Calculated properties

When Cu_4 on clean distorted-cubic TaN(100) (most stable configuration found, no reaction with the surface) is calculated with RPBE (remark: the same calculation in r2SCAN+rVV10 missed its lab check; a soft, vacancy-free slab, unlike the real crystal), the energy per atom to break the cluster up completely into isolated adatoms on the surface is 0.46 eV.